Task: estimate the RPBE + a Boltzmann size-effect model result for cubic Au₃Cd (#221) (Fuchs–Sondheimer p = 0, no grain-boundary scattering, averaged over orientations) (remark: not checked against measurements; its bulk resistivity comes from a calculation that missed its lab check).
Answer: ρ_film (5 nm, 295 K) 15.6 micro-ohm cm, ρ_film (10 nm, 295 K) 11.6 micro-ohm cm, ρ_film (20 nm, 295 K) 9.35 micro-ohm cm and ρ_film (50 nm, 295 K) 8.02 micro-ohm cm

Task: estimate the r²SCAN + a Boltzmann size-effect model result for D022 Al3Hf (I4/mmm) ((100) top surface, current in that plane and perpendicular to [010], single crystal with fully diffuse surfaces, D022 structure) (remark: not checked against measurements; its bulk resistivity comes from a calculation that missed its lab check).
Answer: ρ_film (5 nm, 295 K) 24.1 micro-ohm cm, ρ_film (10 nm, 295 K) 17.5 micro-ohm cm and ρ_film (20 nm, 295 K) 13.8 micro-ohm cm